Within LC-ωPBE-D3(BJ)/SMD//B3LYP-D4, aqueous Mo–N bond cleavage by H2O2 (O–O bond intact) in the MoO2(OH)-NHMoO2OH cluster model of an oxidized molybdenum nitride surface (extra explicit waters: 3, etchant: 1 M, path: new group binds to the metal first) (remark: this method missed its lab check; includes the metal's uptake of water; the metal may hold too few waters; forms with a further bridge, which can be much lower, were left out) is found to have a Gibbs free energy of association of the separated reactants into the reactant complex at 25 °C of -6.3 kJ mol⁻¹, an activation free energy from the separated reactants to the first transition state (Mo–O bond formation) at 25 °C of -5.2 kJ mol⁻¹, a free-energy difference at 25 °C (first intermediate, with the bond intact and a non-water entering group attached to the metal, minus separated reactants) of -16.3 kJ mol⁻¹, a G_rel of the 2nd TS (H transfer, 25 °C, reference: reactants at infinite separation) of -2.2 kJ mol⁻¹, a Gibbs free energy change at 25 °C from the separated reactants to the second intermediate, with the bond intact and a new non-water ligand on the metal center of -15.3 kJ mol⁻¹ and a Gibbs energy ΔG of the Mo–N bond-breaking transition state TS3 at 25 °C referenced to infinitely separated reactants of 3.5 kJ mol⁻¹.
Within rev-vdW-DF2, MoBr4 adsorbed on I-precovered (5.9 nm⁻²) Si-terminated Mo3Si(110) (1.35 nm² of surface per periodic cell) (remark: this method missed its lab check on clean surfaces; an adsorbed state may be short-lived; it may split as it lands; it binds differently on the clean surface) is found to have a ΔE_ads relative to the clean surface (positive = weaker adsorption) of 3.19 eV.
Within GGA-PBEsol, W_6 cluster on bare TiSi2(001) with the C54 (Strukturbericht) structure (most stable structure located, not reacted with the substrate) (remark: the same calculation in r2SCAN+rVV10 missed its lab check; rests on an intact structure that is metastable against reacting with the surface; the thin slab distorts; the surface is metastable, as it has a lower form) is found to have an energy gain per atom on clustering of isolated adatoms (positive if clustering is favorable) of 1.43 eV, an E_(N−1) + E1 − EN (adsorbed clusters and isolated adatom) of 1.48 eV, an energy per atom above the bulk-metal reference of 1.70 eV, a cluster binding energy per atom with respect to atoms in vacuum (> 0 if bound) of 7.45 eV, a binding energy relative to separate adsorbed clusters of 4 and 2 atoms (positive if bound) of 1.72 eV and a binding energy relative to separate adsorbed clusters of 3 and 3 atoms (positive if bound) of 2.14 eV.
Within PBE0-D3(BJ)/SMD//B3LYP-D4, the aqueous cleavage of the Ge-O bond of Ge(OH)3-OGe(OH)3 (a cluster model of GeO2) by F⁻ (1 further explicit water, etchant at 1 mol/L, associative path) (remark: this method missed its lab check; with so few waters the barrier may be far off) is found to have a Gibbs free energy barrier at 25 °C (largest rise from the reactants or any preceding minimum) of 54.2 kJ mol⁻¹ and a log10 of the reaction rate per bond in 1/s from the Eyring equation at 25 °C with 1 M etchant of 3.3.
the reaction Rh(CH2CHCHCH2)(Cp)* → Rh(cyclo[CCHCHCHCH])(CH2CHCHCH2)* + H* on Rh(211) precovered with 7.9 NH per nm² (1.78 nm² of surface per periodic cell) was studied in rev-vdW-DF2, where its stretched C-H bond length in the TS geometry (bond breaking) equals 1.70 angstrom, its transition-state imaginary-mode wavenumber with immobile slab atoms, sign dropped equals 657 cm-1, its q_Bader(ads) at the TS equals -0.42 e and its ZPE correction to Ea,fwd equals -0.21 eV.
Technetium on the gallium site in β-gallium oxide (charge +3, spin 1/2, on the Ga site with 4 O at a mean 1.84 Å, about Cs symmetry, nucleus: Ga with 6 O at 1.91 to 2.20 Å, 3.49 Å from the atom with the most spin, mean of 2 alike) was studied in PBEsol on HSE06 geometries (remark: the isotropic part lacks core polarization), where its ⁶⁹Ga isotropic hyperfine coupling equals 3.19 MHz and its anisotropic part (A∥ − a_iso)/2 of the ⁶⁹Ga hyperfine interaction equals 0.47 MHz.
Within r2SCAN with semicore states, an In atom (bonded to 6 O at 2.10 to 2.56 Å) in amorphous oxide of In and Ga in the atomic ratio 2:1 (quenched sample no. 7, free of defects) (remark: such values missed their lab check, which had only other elements; a learned potential made the glass; the sign means little, as η is near 1) is found to have an indium-115 quadrupolar coupling C_Q of 246 MHz.
the aqueous cleavage of the Si-Si bond of Si(OH)-Si across the dimer of a nine-atom cage cut from Si(100) and capped with H (a cluster model of silicon) by F⁻ (microsolvated by 3 extra waters, 1 mol/L etchant, associative route) was studied in ωB97M-V/C-PCM//B3LYP-D4 (remark: this method missed its lab check), where its Gibbs free energy barrier at 25 °C (largest rise from the reactants or any preceding minimum) equals 31.2 kJ mol⁻¹ and its log10 of the reaction rate per bond in 1/s from the Eyring equation at 25 °C with 1 M etchant equals 7.3.
Within r2SCAN+rVV10, the etch step (*CH2)Si(CH3)3 + HF(g) + NH3(g) → *CH3 + NH3(g) + SiF(CH3)3(g) (HF breaking the last Si-C back bond, with NH3 as the proton's relay) on α-cristobalite SiO2(101) slab terminated by 4.9 single Si–OH groups per nm² of surface (computational cell spanning 1.63 nm² in the surface plane) (remark: this method missed its lab check on barriers; a barrierless path may exist; the saddle covers only part of the step) is found to have an E(TS) − E(adsorbed reactants) of 1.87 eV, a transition-state energy minus the sum of the isolated reactant energies of 0.24 eV and a ΔE‡_rev (adsorbed products → TS) of 2.58 eV.
An Al atom (in CH3AlCl; bonded to C and Cl, and to 2 O of the surface) of the adsorbed product of the step O-H* + AlMe2Cl → O-AlMeCl* + CH4 on monoclinic ZrO2(-111) hydroxylated to 4.5 bridged OH groups/nm² (areal coverage of 0.75 per square nanometer) was studied in PBEsol ΔSCF on r2SCAN+rVV10 geometries (remark: not checked against measurements; the product may have lower forms), where its Al 2p3/2 binding energy shift relative to Al bonded to 2 C and Cl in gas-phase AlMe2Cl equals -2.46 eV.
(0001) cleavage through a layer of substitutional Sn on Ru sites in ruthenium (P6_3/mmc, No. 194) (Sn coverage 3.95 atoms nm⁻² or 1 per 4 primitive 1×1 cells, no net cell charge, cleavage through a 2.13 Å interlayer gap) was studied in r²SCAN (remark: r2SCAN probably overstates the clean faces' magnetism), where its maximum local magnetic moment at a rigid opening of 0.65 Å equals 0.38 Bohr magnetons, its maximum local magnetic moment at a rigid opening of 0.9 Å equals 0.52 Bohr magnetons, its maximum local magnetic moment at a rigid opening of 1.4 Å equals 0.65 Bohr magnetons, its maximum local magnetic moment at a rigid opening of 2.2 Å equals 0.67 Bohr magnetons and its maximum local magnetic moment at large rigid separation equals 0.64 Bohr magnetons.
Within LAK ΔSCF on r2SCAN geometries, a Zn atom (neighbours O at 1.89, 1.95, 1.96 and 2.06 Å; nearest metal Zn at 2.74 Å) in amorphous oxide of In and Zn in the atomic ratio 1:5 (quenched sample no. 3, free of defects) (remark: not checked against measurements; a learned potential made the glass) is found to have a zinc 2p core-level binding energy minus its mean value in the film without defects of -0.14 eV.